Simulation summary

formula & space group & system & method & remark & result \\
\hline
Al3AsGaP3 & Pmm2, orthorhombic & - & r²SCAN & without LO-TO splitting & highest zone-center phonon frequency 446 cm⁻¹ \\
GeO4Ti & I-4m2, tetragonal & -2.4% biaxial strain parallel to (110) & r2SCAN+D3(BJ) & - & calculated band gap 2.77 eV \\
ZrZn7 & Fm-3m & - & PET-MAD-S 1.6 (machine-learned potential) & - & lowest optical phonon at the zone centre (negative if imaginary) -75.36 cm⁻¹ \\
Ge3O8Si & P1, triclinic & - & MACE-MPA-0 (machine-learned potential) & - & energy of mixing from GeO2 and SiO2 in the C2 structure 5.787 meV/atom \\
Ag3Cd2 & Immm, orthorhombic & -3% uniaxial strain parallel to [001] & r²SCAN & - & density of states within about 0.2 eV of the Fermi level 0.267 states/eV per atom; energy relative to the unstrained cell 4.244 meV/atom; uniaxial stress, positive in tension -2.510 GPa \\
AuCaF5 & P-1, triclinic & +1% biaxial strain parallel to (001) & GGA-PBEsol & without LO-TO splitting & highest zone-center phonon frequency 599 cm⁻¹ \\
CuGaHg2SSe2Te & P1, triclinic & - & GGA-PBEsol & - & bulk modulus 58 GPa \\
InN6Sc3Y2 & P3m1, trigonal & - & PET-OMAD-S (machine-learned potential) & - & formation energy -1.61 eV per atom \\
Cu2Al & Fm-3m & - & HSE & - & density of states within about 0.2 eV of the Fermi level 0.342 states/eV per atom; mean Fermi velocity 12.87 10⁵ m/s \\
As3B7P2Sb2 & R3m, rhombohedral & - & GGA-PBEsol & doubtful & mean electronic relative permittivity 10.30; long-wavelength refractive index (mean over directions) 3.209 \\
Ba3SSe2 & Immm & - & LDA & - & formation energy -2.13 eV per atom \\
B19 MoRh & Pmma & - & HSE & - & lowest optical phonon at the zone centre (negative if imaginary) -89.80 cm⁻¹ \\